[DFT (PBE)] KS2Sb [C2/c], neutral sulfur on the antimony site, 32-atom simulation cell, with respect to the elemental phases: formation enthalpy = 1.8 eV